First-principles data

Task: estimate the DD-PBE0 + transition-state theory with r2SCAN prefactors result for an O vacancy occupied by two H in amorphous Ga₂O₃ (mean over sites) (remark: a learned potential made the glass; not checked against measurements).
Answer: log10 of the lowest-barrier reaction rate (per second) from two H on metals to H₂ at 100 °C in charge state 0 -6.3, log10 of the lowest-barrier reaction rate (per second) from two H on metals to H₂ at 250 °C in charge state 0 -0.8 and log10 of the lowest-barrier reaction rate (per second) from two H on metals to H₂ at 400 °C in charge state 0 2.3

Q: What does RPBE//r2SCAN+rVV10 give for the reaction N-H* + N-SiH2(NHtBu)* → (N)2SiH2* + tBuNH2 (later ligand exchange; following N-H* + SiH2(NHtBu)2 → N-SiH2(NHtBu)* + tBuNH2; the grafted Si is bonded to one NH of the surface) on β-Si₃N₄(0001), surface coverage 6.0 NH₂ nm⁻² and 6.0 NH nm⁻² (1.50 nm² cell) (remark: r2SCAN+rVV10 missed its lab check on barriers)?
A: The activation energy barrier (E_a) is 2.36 eV and the reverse barrier from the adsorbed products is 1.97 eV.

Q: What does r2SCAN+rVV10 give for the etch step (*Si)2(*SiH)Ge(OH) + H2O(g) + H2O(g) → (*Si)(*SiH)Ge(OH)2 + *SiH + H2O(g) (H2O breaking the Ge-Si back bond, with a second H2O as the proton's relay) on (100) surface of Si₀.₅Ge₀.₅ in the 2×1 reconstruction with one H at each end of every dimer (at the Ge that starts bonded to O at 1.81, Si at 2.40, Si at 2.41 and Si at 2.46 Å, whose 2.41 Å bond breaks, 1.22 nm² cell) (remark: one random arrangement of the alloy)?
A: The Ge-O distance at the transition state (a bond that the reaction forms) is 1.86 Å, the O-H distance at the transition state (a bond that the reaction forms) is 1.05 Å, the Si-H distance at the transition state (a bond that the reaction forms) is 1.79 Å, the O-H distance at the transition state (a bond that the reaction breaks, shorter of two) is 1.24 Å, the O-H distance at the transition state (a bond that the reaction breaks, longer of two) is 1.42 Å and the scissile Ge–Si bond length in the transition structure is 3.33 Å.

Q: What does RPBE on rescaled rev-vdW-DF2 geometries give for the Si-terminated NiSi₂(111) slab with one C atom substituted for Si in its uppermost atomic plane (C relaxes off the site) (remark: the same calculation in rev-vdW-DF2 missed its lab check on pure metals; reference state: a whole plane shifted sideways, so it may depend on the slab's size)?
A: The impurity segregation energy, E(this site) − E(same site type 4.6 Å deep) is -0.63 eV.

Q: What does r2SCAN+rVV10//PBE0-D3(BJ) give for the gas-phase reaction Ir(acac)(CO)2 → Ir(acac)(CO) + CO (acac: acetylacetonate) (remark: not checked against measurements)?
A: The ΔH_rxn at 298 K is 311.2 kJ mol⁻¹.

Task: estimate the DFT-HSE06 result for Zr on Mo's site beside a vacancy of Se in free-standing monolayer 2H-MoSe2 (remark: such sites, shapes and spins missed their lab check).
Answer: d_NN(Zr–Se), q = +1 2.59 Å, q_Bader(Zr), charge state +1 1.77 e, d_NN(Zr–Se), q = 0 2.59 Å, q_Bader(Zr), charge state 0 1.74 e, N_↑ − N_↓ (q = -1) 1 Bohr magnetons and d_NN(Zr–Se), q = -1 2.61 Å

Task: estimate the DFT-r2SCAN result for Cl on O's site in amorphous In-Ga-Zn oxide (In:Ga:Zn = 1:1:2) (at an O site originally bonded to Zn at 1.97 Å, Zn at 2.07 Å, In at 2.13 Å, In at 2.29 Å) (remark: a learned potential made the glass; not checked against measurements; one site in one model; in a larger cell the conduction band may take its electrons; includes a lasting rearrangement of the glass).
Answer: E_CBM - E(1+/1-) -1.44 eV

Task: estimate the LAK on r2SCAN geometries result for an O atom (bonded to 2 In and 2 Zn; 3.41 Å from the defect) at an O vacancy (charge +2; the missing O was bonded to 3 In and 1 Zn; nearest metals In at 2.0 Å, In at 2.2 Å, In at 2.6 Å, Zn at 2.8 Å and Zn at 2.9 Å) in amorphous indium zinc oxide with an atomic In:Zn ratio of 1:3 (remark: such values missed their lab check; a learned potential made the glass; includes a lasting rearrangement of the glass).
Answer: ¹⁷O C_Q 3.31 MHz

Q: What does optB88-vdW//rev-vdW-DF2 give for the loss of one Cl atom from adsorbed SiCl₂CH₃ to the Ni(111) surface, leaving SiClCH₃* and Cl* (remark: not checked against measurements)?
A: The reaction energy at infinite separation of the adsorbed species is -0.52 eV.

Q: What does RPBE//rev-vdW-DF2 give for adsorbed AlH₂Br on Al-terminated Al₃Ta(110) (remark: the same calculation in rev-vdW-DF2 missed its lab check on binding energies)?
A: The ΔG_ads (harmonic approximation, 200 °C, 10 Pa) is -0.33 eV, the ΔG_ads (harmonic approximation, 300 °C, 10 Pa) is -0.06 eV and the ΔG_ads (harmonic approximation, 400 °C, 10 Pa) is 0.21 eV.

Task: estimate the ωB97M-V/SMD//B3LYP-D4 with 12 explicit outer waters result for the aqueous half-reaction [Ni(OH)3(H2O)3] + e⁻ ⇌ [Ni(OH)3(H2O)3]⁻ (remark: the method's mean absolute error on like measurements is 0.19 V).
Answer: standard reduction potential E° versus the standard hydrogen electrode 1.47 V

Task: estimate the rev-vdW-DF2 on r2SCAN+rVV10 geometries result for the reaction Si-F + NH3 → Si-NH2 + HF of one molecule with one Si-F bond in fluorosilicate glass (SiOF) with 7% F (modelled as Si36F8O68) (at one 1.58 Å bond picked for a low transition state, with the attacked Si bonded to F at 1.58, O at 1.60, O at 1.61 and O at 1.62 Å, and the leaving F to Si at 1.58 Å, the 1st of 2 such) (remark: the same calculation in r2SCAN+rVV10 missed its lab check on reaction energies; the glass is a bond-switching model).
Answer: reaction energy (relative to the gas-phase molecule and pristine glass, by-product in the gas phase, negative if exothermic) 0.62 eV

Task: estimate the r2SCAN + a Boltzmann size-effect model result for LuNi₂Ge₂ [I4/mmm] ((100) top surface, current in that plane and perpendicular to [010], single crystal with fully diffuse surfaces) (remark: not checked against measurements; its bulk resistivity comes from a calculation that missed its lab check).
Answer: line resistivity at 295 K (5 nm CD, aspect ratio 1) 28.1 micro-ohm cm, line resistivity at 295 K (10 nm CD, aspect ratio 1) 21.9 micro-ohm cm and line resistivity at 295 K (20 nm CD, aspect ratio 1) 18.7 micro-ohm cm

Q: What does DFT-r2SCAN give for palladium on the aluminum site in Pd₂Al₃ [P3̄m1] (site of multiplicity 1 and symmetry -3m.)?
A: The relaxation volume V_rel calculated with a supercell of 135 lattice sites is 2.8 Å3 and the Q_Bader(Pd), antisite is -0.58 e.

Q: What does a collision-limit estimate on PBE0-D3(BJ) give for the gas-phase reaction Cr(CO)5(CNMe) → Cr(CO)4(CNMe) + CO (CNMe: methyl isocyanide) (remark: not checked against measurements)?
A: The log10 of an upper bound on the high-pressure rate constant in s⁻¹ at 200 °C is -0.6, the log10 of an upper bound on the high-pressure rate constant in s⁻¹ at 300 °C is 2.9 and the log10 of an upper bound on the high-pressure rate constant in s⁻¹ at 400 °C is 5.4.

Q: What does DFT-r2SCAN give for a free-standing [100] nanowire (d = 0.83 nm) of Rh [Fm3̄m] (15 atoms per repeat, 300 K, current along the wire, by projection on atomic spheres) (remark: magnetic here, unlike the bulk, perhaps spuriously; functionals differ widely on its moments; a lower magnetic state may have been missed)?
A: The relative contribution of under-coordinated atoms to the ballistic conductance is 81.0 %.